ωB97M-V/C-PCM//B3LYP-D4 predicts that aqueous cleavage of the Hf-O bond in Hf(OH)3-OY(OH)2(H2O) (cluster model of doped or mixed HfO2) by HF2⁻ (3 additional explicit waters, etchant concentration 1 mol/L, via initial coordination of the entering group to the metal) (remark: this method missed its lab check; the metal has fewer neighbors than in many solids, so may react far more easily than its film; the metal may hold too few waters; ωB97M-V's barriers on metals are below measured ones; forms with a further bridge, which can be much lower, were left out) has a decadic logarithm of the Eyring–Polanyi rate per bond in s⁻¹ at 25 °C with etchant at 1 mol dm⁻³ of 0.4.
ωB97M-V/C-PCM//B3LYP-D4 gives the aqueous cleavage of the Si-B bond of SiH2(OH)-BH3⁻ (a cluster model of boron-doped silicon) by F⁻ with NH4⁺ (3 further explicit waters, etchant at 1 mol/L, its parts already together, direct path with no adduct) (remark: this method missed its lab check; the change with temperature is unreliable) a log10 of the per-bond transition state theory rate in s⁻¹ at 80 °C with 1 M preformed etchant complex of -6.1.
PBE0-D3(BJ)/SMD//B3LYP-D4 predicts that the aqueous cleavage of the Si-N bond of SiCl(OH)2-NHSiH3 (a cluster model of nitride with leftover Cl) by F⁻ (3 further explicit waters, etchant at 1 mol/L, associative path) (remark: this method missed its lab check; the change with temperature is unreliable; ωB97M-V's Si-N barriers are far below those from measured etch rates) has a decadic logarithm of the Eyring–Polanyi rate per bond in s⁻¹ at 80 °C with etchant at 1 mol dm⁻³ of 1.9.
LC-ωPBE-D3(BJ)/SMD//B3LYP-D4 gives cleavage of the Si–O bond in Si(CH3)F2-OSiH3, a molecular model of low-k organosilicate glass, by the HF2⁻ ion in water (microsolvated by 3 extra waters, 1 mol/L etchant, associative route) (remark: this method missed its lab check; the change with temperature is unreliable; the vibrations don't confirm a saddle) a decadic logarithm of the Eyring–Polanyi rate per bond in s⁻¹ at 80 °C with etchant at 1 mol dm⁻³ of 2.5.
PBE0-D3(BJ)/SMD//B3LYP-D4 predicts that the breaking of the Ge-Si bond in a cluster model of SiGe, GeH2(SiH3)-SiH3, on reaction with F⁻ in the aqueous phase (1 explicit waters beyond the reactants, c(etchant) = 1 mol/L, direct, no adduct) (remark: this method missed its lab check; the change with temperature is unreliable; with so few waters the barrier may be far off; ωB97M-V's barriers for Ge and SiGe are far above those from measured etch rates) has a decadic logarithm of the Eyring–Polanyi rate per bond in s⁻¹ at 80 °C with etchant at 1 mol dm⁻³ of -8.5.
LC-ωPBE-D3(BJ)/SMD//B3LYP-D4 predicts that the aqueous cleavage of the Si-N bond of Si(OSi(OH)3)(OH)2-NHSiH3 (a cluster model of nitride with silica on it) by HO2⁻ (keeping its O-O bond) (microsolvated by 3 extra waters, 1 mol/L etchant, associative route) (remark: this method missed its lab check; the change with temperature is unreliable; ωB97M-V's Si-N barriers are far below those from measured etch rates) has a decadic logarithm of the Eyring–Polanyi rate per bond in s⁻¹ at 80 °C with etchant at 1 mol dm⁻³ of 6.7.
r2SCAN-D4/SMD//B3LYP-D4 predicts that the Si-O bond-breaking step in the wet etch of Si(OH)3-OGa(OH)2(H2O) (cluster model of Ga silicate) by aqueous F⁻ (microsolvated by 3 extra waters, 1 mol/L etchant, associative route) (remark: this method missed its lab check; the change with temperature is unreliable; a lower path may exist; the metal has fewer neighbors than in many solids, so may react far more easily than its film; the metal may hold too few waters; forms with a further bridge, which can be much lower, were left out) has a decadic logarithm of the Eyring–Polanyi rate per bond in s⁻¹ at 80 °C with etchant at 1 mol dm⁻³ of 3.0.
r2SCAN-D4/SMD//B3LYP-D4 predicts that Si–N bond cleavage in Si(CH3)(NH2)2-NHSiH3 (a cluster model of SiCN) by H2F3⁻ in aqueous solution (microsolvated by 3 extra waters, 1 mol/L etchant, associative route) (remark: this method missed its lab check; the change with temperature is unreliable; probably overstates the barrier, as another protonated group would leave first; ωB97M-V's Si-N barriers are far below those from measured etch rates) has a decadic logarithm of the Eyring–Polanyi rate per bond in s⁻¹ at 80 °C with etchant at 1 mol dm⁻³ of 7.1.
PBE0-D3(BJ)/SMD//B3LYP-D4 gives the aqueous acid hydrolysis with H3O⁺ of the Ga–O bond of Ga(OH)2(H2O)–OSi(OH)3 (cluster model of Ga silicate) (microsolvated by 3 additional H2O, c(etchant) = 1 mol/L, bond hydrolysis) (remark: this method missed its lab check; the change with temperature is unreliable; the metal has fewer neighbors than in many solids, so may react far more easily than its film; the metal may hold too few waters; ωB97M-V's barriers on metals are below measured ones; forms with a further bridge, which can be much lower, were left out) a decadic logarithm of the Eyring–Polanyi rate per bond in s⁻¹ at 80 °C with etchant at 1 mol dm⁻³ of 8.1.
ωB97M-V/C-PCM//B3LYP-D4 predicts that the aluminum silicate model compound Si(OH)3-OAl(OH)2(H2O) undergoing neutral Si–O hydrolysis in aqueous medium (microsolvated by 3 additional waters, in pure water, associative channel) (remark: this method missed its lab check; the change with temperature is unreliable; the metal has fewer neighbors than in many solids, so may react far more easily than its film; the metal may hold too few waters; forms with a further bridge, which can be much lower, were left out) has a log10 of the per-bond transition state theory rate in s⁻¹ at 80 °C in pure H2O of 1.4 and a log10 of the per-bond transition state theory rate in s⁻¹ at 160 °C in pure H2O of 2.8.
ωB97M-V/C-PCM//B3LYP-D4 gives the aqueous cleavage of the Si-C bond of Si(CH3)(OH)2-CH3 (a cluster model of a low-k organosilicate) by HF2⁻ (3 further explicit waters, etchant at 1 mol/L, associative path) (remark: this method missed its lab check; the change with temperature is unreliable) a decadic logarithm of the Eyring–Polanyi rate per bond in s⁻¹ at 80 °C with etchant at 1 mol dm⁻³ of -11.6.
LC-ωPBE-D3(BJ)/SMD//B3LYP-D4 gives the reaction of water with SiF3–CH2Si(OH)3 (model compound for SiC or SiCO) that cleaves the Si–C linkage in aqueous solution (microsolvated by 3 additional waters, in pure water, associative channel) (remark: this method missed its lab check; the change with temperature is unreliable) a log10 of the per-bond transition state theory rate in s⁻¹ at 80 °C in pure H2O of -11.4 and a log10 of the per-bond transition state theory rate in s⁻¹ at 160 °C in pure H2O of -8.5.
PBE0-D3(BJ)/SMD//B3LYP-D4 predicts that the aqueous oxidation of the Si-As bond of SiF3-AsH2 (a cluster model of arsenic-doped silicon) by H2O2 (extra explicit H2O: 3, etchant: 1 mol/L, reaction type: multistep oxidation) (remark: this method missed its lab check; the change with temperature is unreliable) has a decadic logarithm of the Eyring–Polanyi rate per bond in s⁻¹ at 80 °C with etchant at 1 mol dm⁻³ of 3.0.
r2SCAN-D4/SMD//B3LYP-D4 predicts that the aqueous cleavage of the Si-Br bond of Si(SiH3)3-Br (a cluster model of silicon after a halogen's etch) by HF (1 further explicit water, etchant at 1 mol/L, associative path) (remark: this method missed its lab check; the change with temperature is unreliable) has a decadic logarithm of the Eyring–Polanyi rate per bond in s⁻¹ at 80 °C with etchant at 1 mol dm⁻³ of 6.4.
r2SCAN-D4/SMD//B3LYP-D4 predicts that the aqueous cleavage of the Al-N bond of AlF2(H2O)-NHAl(OH)2(H2O) (a cluster model of AlN) by OH⁻ (3 further explicit waters, etchant at 1 mol/L, hydrolysis) (remark: this method missed its lab check; the change with temperature is unreliable; the metal has fewer neighbors than in many solids, so may react far more easily than its film; the metal may hold too few waters; ωB97M-V's barriers on metals are below measured ones; forms with a further bridge, which can be much lower, were left out) has a decadic logarithm of the Eyring–Polanyi rate per bond in s⁻¹ at 80 °C with etchant at 1 mol dm⁻³ of 7.2.
ωB97M-V/C-PCM//B3LYP-D4 predicts that the oxidation of the Si-Si bond in the silicon cluster model SiF3-SiH2F by H2O2 in aqueous solution (extra explicit H2O: 3, etchant: 1 mol/L, reaction type: multistep oxidation) (remark: this method missed its lab check; the change with temperature is unreliable) has a decadic logarithm of the Eyring–Polanyi rate per bond in s⁻¹ at 80 °C with etchant at 1 mol dm⁻³ of 4.3.